First-principles data

formula  space group  functional  average volume per atom [Å^3/atom]
Br6 Cl3 Cs3 Sb2  P-3m1  r2SCAN+rVV10  35
Ag1 As1 Pd5  P4/mmm  r2SCAN  16
Au3 Pd2 Ti1  P21/m  r2SCAN  16
Br6 Fr2 Na1 Sc1  Fm-3m  r2SCAN+rVV10  34
Sr3LaZnRuO8  Amm2  r2SCAN  14
CaBeOsO5  C2/c  r2SCAN  11
Bi2 Ca1 Rh2  P21/m  r2SCAN  23
Cs(NH3)2NH2  C2221  r2SCAN+rVV10  11